{"formula": "CaLaSe2", "sg": "No. 123", "xc": "HSE06 hybrid DFT", "formation energy from the elements [eV/atom]": -2.2}
{"formula": "(001)-oriented Sr2CuP2O8 surface", "sg": "No. 12", "case": "6.3 Å thick film", "xc": "r2SCAN+D3(BJ)-ATM", "remark": "not the ground state; doubtful: it includes the strain energy of another functional's geometry", "surface energy σ [J/m²]": 0.5}
{"formula": "(11-20)-oriented YbZn2As2 surface", "sg": "No. 164", "case": "6.2 Å thick film", "xc": "HSE06 hybrid DFT", "calculated band gap [eV]": 0.8}
{"formula": "kesterite-type Cu2ZnGeTe4", "xc": "HSE06 hybrid DFT", "calculated energy gap between occupied and unoccupied states [eV]": 0.729}
{"formula": "alpha-diplatinum silicide", "xc": "HSEsol", "remark": "doubtful", "density of states N(E) averaged over approximately EF ± 0.4 eV [states/eV per atom]": 0.211}
{"formula": "RbAuZnS2", "sg": "No. 12", "case": "Br substituting for S (Br_{S}), substitution level 1/12", "xc": "TASK", "calculated energy gap between occupied and unoccupied states [eV]": 0.987}
{"formula": "Mg3La3PdAu2", "sg": "P-62m", "case": "(10-10) surface, 13.4 Å film", "xc": "DFT (PBEsol)", "calculated band gap [eV]": 0.0}
{"formula": "AuAl2 (purple plague)", "case": "(311)-cut slab, with a thickness of about 13 Å", "xc": "HISS+SOC", "density of states N(E) averaged over approximately EF ± 0.2 eV [states/eV per atom]": 0.355}
{"formula": "YIrPtSi2", "sg": "No. 129", "case": "neutral Si monovacancy (V_{Si}) (4-fold site), 40-atom simulation cell", "xc": "DFT (PBEsol)", "density of states N(E) averaged over approximately EF ± 0.4 eV [states/eV per atom]": 0.372}
{"formula": "W2Mo3S2Se8", "sg": "Cm", "case": "sheet, 2 layers", "xc": "r2SCAN+D3(BJ)-ATM", "conduction band minimum below the vacuum level [eV]": 4.0}
{"formula": "SnN2", "sg": "Pa-3", "case": "(001) surface, 7.6 Å film", "xc": "r2SCAN meta-GGA", "calculated band gap [eV]": 0.3}
{"formula": "VNi4Si3", "sg": "No. 123", "xc": "DFT (PBEsol)", "unit-cell parameter a [angstrom]": 3.773, "lattice constant c [angstrom]": 6.230, "crystallographic density Dx [g/cm^3]": 6.927, "average nearest-neighbour interatomic distance [angstrom]": 2.401, "avg. distance from Ni to its 14 NNs [angstrom]": 2.607}
{"formula": "HgS (mercury sulfide)", "sg": "No. 136", "case": "(100)-oriented surface, 14.3 Å thick film", "xc": "r2SCAN meta-GGA", "conduction band minimum below the vacuum level [eV]": 5.2}
{"formula": "ZrRh3Ge2", "sg": "P63/mmc", "case": "Si substituting for Ge, 1 in 12", "xc": "DFT (PBEsol)", "density of states N(E) averaged over approximately EF ± 0.4 eV [states/eV per atom]": 0.351}
{"formula": "TaCrMo4C4", "sg": "No. 10", "xc": "HSE06 hybrid DFT", "remark": "doubtful", "average volume per atom [Å³/atom]": 11}
{"formula": "InAlS3", "sg": "No. 12", "case": "neutral interstitial Al (Al_{i}), 30-atom simulation cell", "xc": "DFT-LDA", "remark": "doubtful: the moment doesn't fit the electron count, so bands are partly filled on this k-mesh", "calculated largest spacing between adjacent energy levels near the Fermi level [eV]": 0.529, "calculated energy gap between occupied and unoccupied states [eV]": 0.000}
{"formula": "InGeS3", "case": "Zn substituting for In (Zn_{In}) in a sheet, substitution level 1/8", "xc": "r2SCAN+D3(BJ)-ATM", "remark": "doubtful: the cells may be in different spin or electronic states, so their differences needn't come from the stated change", "calculated largest spacing between adjacent energy levels near the Fermi level [eV]": 2.054}
{"formula": "Ca8PtIn2", "sg": "C2/m", "case": "(001) surface, 6.7 Å film", "xc": "HSE06 hybrid DFT", "remark": "doubtful: it includes the strain energy of another functional's geometry", "surface energy σ [J/m²]": 0.7}
{"formula": "(110)-oriented Y4Ag3Zn surface", "sg": "No. 123", "case": "10.1 Å thick film", "xc": "DFT (PBEsol)", "surface energy σ [J/m²]": 1.1}
{"formula": "Co3Te4", "sg": "No. 166", "xc": "SOGGA", "density of states N(E) averaged over approximately EF ± 0.4 eV [states/eV per atom]": 0.930, "spin polarization ratio near the Fermi energy [%]": -25.79, "maximum site-projected spin moment [μB]": 0.744}
{"formula": "(11-20)-oriented ordered YAs0.5Sb0.5 surface", "sg": "No. 194", "case": "6.2 Å thick film", "xc": "HSEsol", "calculated minimum direct band gap [eV]": 0.499}
{"formula": "In3Ga5TeSe7", "sg": "P3m1", "case": "neutral Ga vacancy (site 1 of 5), 48-atom cell, from the pure elements", "xc": "r2SCAN+D3(BJ)", "energy of formation [eV]": 3.2}
{"formula": "Pd6SnSb2", "sg": "P-62m", "case": "(10-10) surface, 12.9 Å film", "xc": "DFT (PBEsol)", "workfunction [eV]": 4.7}
{"formula": "Mg3PtPd2Zn3", "sg": "No. 189", "xc": "HSE06 hybrid DFT", "density of states N(E) averaged over approximately EF ± 0.4 eV [states/eV per atom]": 0.282}